Calculations on holes in Sr4Sn4O11 in Pm with r²SCAN + SOC (remark: The undoped crystal's own electrons and holes change the coefficient by 10 μV/K or more up to 10¹⁹ per cm³ at 600 K and up to 10²⁰ at 900 K, and the second set's often at heavier doping and lower temperature too. Those values, of which some even have their sign reversed, hang on the gap, and on giving electrons and holes the same relaxation time. r2SCAN usually makes a gap too narrow. HSE06 gives these bands a gap of 0.64 eV) yield a maximum power factor per unit relaxation time (PF/τ) at room temperature of 5.8 ×10¹⁰ W/(m K² s), a maximum power factor per unit relaxation time (PF/τ) at 600 K of 12 ×10¹⁰ W/(m K² s) and a maximum power factor per unit relaxation time (PF/τ) at 900 K of 17 ×10¹⁰ W/(m K² s).